Computed values

A surface O atom (bonded to 3 Zr, and to Si of the adsorbate; 1.0 Å below the adsorbate-free surface's top heavy atom) beside intact adsorbed trisilylamine on hydroxylated monoclinic ZrO2(-111), with 4.5 bridging OH per nm² (coverage 0.75 per nm²) was studied in r2SCAN on r2SCAN+rVV10 geometries, where its ground-state Bader charge of O equals -1.46 e and its final-state partial charge on O from Bader analysis, including the charge of the core hole equals -0.90 e.
The F_i–La_Hf complex in baddeleyite-type HfO2 (net charge -2 e) was studied in r2SCAN meta-GGA, where its Bader charge of one O atom 4.0 Å from the defect center equals -1.27 e.
Within r2SCAN on r2SCAN+rVV10 geometries, a surface O atom (bonded to 3 La, and to Si of the adsorbate; 0.5 Å above the adsorbate-free surface's top heavy atom) beside reacted SiH2I2 (split into H2ISi (on La and O) and I (on La)) on bare hexagonal La2O3(0001) (coverage 0.83 per nm²) (remark: other products may be lower; a little less sure, as it converged slowly) is found to have a final-state partial charge on O from Bader analysis, including the charge of the core hole of -0.92 e.
A surface O atom (bonded to 2 Ti, and to Si of the adsorbate; level with the adsorbate-free surface's top heavy atom; one of 2 alike) beside the adsorbed product of the step SiH3* → SiH2* + H* (earlier: SiH3(NiPr2) dissociates at its bond to NiPr2) on clean anatase TiO2(101) (coverage = 0.86/nm2) was studied in r2SCAN on r2SCAN+rVV10 geometries (remark: the product may have lower forms), where its ground-state Bader charge of O equals -1.44 e, its final-state partial charge on O from Bader analysis, including the charge of the core hole equals -0.87 e and its initial-state O 1s CLS range over like atoms (max − min) equals 0.06 eV.